hydrogenated amorphous silicon carbide (a-SiC:H, 42 at.% H, Si40C44H60 cell), reaction Si-H + NH3 → Si-NH2 + H2 of one molecule with one Si-H bond, at one 1.5 Å bond picked for a low product, with the attacked Si bonded to 1 H and 3 C, and the leaving H to 1 Si, with the molecule beside it, before it reacts by r2SCAN+rVV10 (remark: the glass is a bond-switching model; other bonds change too) -> Bader charge of the attacked Si 2.71 e, Bader charge of the leaving H -0.67 e, Bader charge of the molecule's N -1.33 e, Bader charge of the transferred H 0.43 e
the gas-phase addition MoO2F2 + H2 → Mo(OH)2F2 by transition-state theory with Eckart tunneling on CCSD(T)//ωB97X-D3(BJ) (remark: not checked against measurements; needs a change of spin, so may be far slower; may be far slower at low pressure; a path in another spin may be far faster; its basis overbinds saddles with such heavy atoms, so the barrier is probably too low) -> log10 of the rate constant in cm³ molecule⁻¹ s⁻¹ (100 °C, singlet path, high-pressure limit) -39.4, log10 of the rate constant in cm³ molecule⁻¹ s⁻¹ (200 °C, singlet path, high-pressure limit) -34.3, log10 of the rate constant in cm³ molecule⁻¹ s⁻¹ (300 °C, singlet path, high-pressure limit) -30.6, log10 of the rate constant in cm³ molecule⁻¹ s⁻¹ (400 °C, singlet path, high-pressure limit) -28.0
MgO (Fm-3m, No. 225), under (110)[001] shear, all other stress components relaxed by RPBE (remark: the same calculation in r2SCAN missed its lab check; in r2SCAN an instability sets in before the peak) -> ideal shear strength (first peak of the true stress) 37.5 GPa
substitutional Sb on Si sites at the (101) twin boundary of C54-TiSi2, on the Si site 2.1 Å from the boundary plane, 1 solute atom per 0.80 nm², a < b < c setting by DFT (r2SCAN) (remark: not checked against measurements) -> segregation energy from a substitutional site in bulk TiSi2 (negative if bound) 0.31 eV
the reaction Ir(cod)* → Ir* + cod* on Ir(111), cod: 1,5-cyclooctadiene by harmonic transition-state theory on r2SCAN+rVV10//rev-vdW-DF2 (remark: the same calculation in rev-vdW-DF2 missed its lab check on barriers; only an estimate, as no saddle converged) -> log10 of the forward rate constant in s⁻¹ (200 °C) -15.1, log10 of the forward rate constant in s⁻¹ (300 °C) -10.0, log10 of the forward rate constant in s⁻¹ (400 °C) -6.4, log10 of the backward rate constant in s⁻¹ (300 °C, per site at unit coverages) 2.2
non-crystalline In–Ga–Zn oxide with [In]:[Ga]:[Zn] = 5:1:3, O atom (bonded to 1 In, 1 Ga and 2 Zn; to 1 Ga and 2 Zn without the defect; 2.77 Å from the defect) at interstitial H (charge -1; as H on metal; nearest metals In at 1.8 Å, Ga at 2.0 Å, Ga at 2.6 Å, Zn at 2.8 Å and In at 3.4 Å) by DFT (r2SCAN) (remark: such values missed their lab check; a learned potential made the glass; usually not the lowest form at this charge) -> quadrupole coupling C_Q of ¹⁷O -3.04 MHz, field-gradient asymmetry η 0.43
monoclinic HfO2 (P21/c), interstitial W, charge +1, spin 1/2, about C1 symmetry, nucleus: Hf with 7 O at 2.04 to 2.26 Å, 4.94 Å from the atom with the most spin by DD-PBE0 on HSE06 geometries (remark: hardly checked against measurements for such a metal; the isotropic part lacks core polarization) -> isotropic ¹⁷⁷Hf hyperfine coupling a 18.6 MHz, axial ¹⁷⁷Hf hyperfine coupling b (A∥ = a + 2b) 1.03 MHz
conversion of surface-bound RhF6 and BH2 into surface-bound RhF5 and BH2F on Rh(111) by optB88-vdW//rev-vdW-DF2 (remark: this method puts whole depositions too far uphill) -> reaction energy (each species adsorbed separately) -0.69 eV
the gas-phase dissociative ionization e⁻ + Mo(CO)(CNMe) → Mo(CNMe) + CO⁺ + 2 e⁻, CNMe: methyl isocyanide by ωB97M-V//ωB97X-D3(BJ) (remark: not checked against measurements; a ground state's spin is unsure) -> thermochemical threshold energy at 0 K 15.58 eV
wurtzite Al0.67Sc0.33N with Ga on 50% of the cation sites, stress-free, one quasi-random Ga24Sc16Al8N48 cell by r2SCAN+rVV10 -> static permittivity perpendicular to c (at fixed strain) 10.33, static permittivity along c (at fixed strain) 12.99
B(NMe2)3 adsorbed on hydroxylated α-Al2O3(0001), with 15.3 bridging OH per nm², coverage 0.73 per nm², intact by HSE06-D3//r2SCAN+rVV10 (remark: not checked against measurements) -> adsorption energy (negative if bound) -0.81 eV
an isolated pair of neutral C and Ga atoms, lowest electronic state found, the interaction energy over the bare nuclei's repulsion by scalar-relativistic r2SCAN (remark: not checked against measurements) -> screening function (0.4 Å apart) 0.114, screening function (0.45 Å apart) 0.0912, screening function (0.5 Å apart) 0.0725, screening function (0.6 Å apart) 0.0470, screening function (0.7 Å apart) 0.0317, screening function (0.8 Å apart) 0.0220
one Ir atom on substrate-free monolayer 1H-MoS2 with one vacant Mo site by HSE06+rVV10 on r2SCAN+rVV10 geometries (remark: the same calculation in r2SCAN+rVV10 missed its lab check) -> binding energy (at its deepest site, against the free atom, positive if bound) 11.35 eV, energy relative to an adatom on the pristine sheet (at its deepest site) -8.32 eV
non-crystalline In–Ga–Zn oxide with [In]:[Ga]:[Zn] = 1:1:2, Ga atom (neighbours O at 1.80, 1.81, 1.86 and 1.94 Å; nearest metal Zn at 3.16 Å; 2.41 Å from the defect) at interstitial H (charge +1; as a hydroxyl; nearest metals Ga at 2.4 Å, Zn at 2.5 Å, Zn at 2.6 Å, Zn at 2.8 Å and Ga at 2.9 Å) by DFT (r2SCAN) (remark: not checked against measurements; a learned potential made the glass; without the cell's charged background, about 0.2 eV higher per unit of positive charge; with the core hole its sign may differ) -> initial-state Ga 1s binding-energy shift (relative to its element's mean in the defect-free film) 0.17 eV, initial-state Ga 1s binding-energy shift (relative to the same atom without the defect) 0.47 eV
initially bare TiN(100), after adsorbing 1.4 Br per nm², removal of one surface atom as TiBr(g), 0.71 nm² cell by r2SCAN+rVV10 (remark: not checked against measurements; an upper bound) -> removal energy (at the easiest site found, with any ligands taken from the surface) 7.88 eV
non-crystalline In–Ga–Zn oxide with [In]:[Ga]:[Zn] = 2:1:1, In atom (bonded to 5 O; 2.64 Å from the defect) at an O vacancy holding one H (charge -1; as H on metal; the missing O was bonded to 1 In, 1 Ga and 1 Zn; nearest metals In at 2.2 Å, In at 2.6 Å, Ga at 3.3 Å, Zn at 3.6 Å and Ga at 3.8 Å) by HSE06 on r2SCAN geometries (remark: such values missed their lab check, which had only other elements; a learned potential made the glass; it may ionize in a larger cell; metals trap two of the electrons, and in HSE06 such forms are almost never as stable as charge +1; includes a lasting rearrangement of the glass) -> quadrupole coupling C_Q of ¹¹⁵In -261 MHz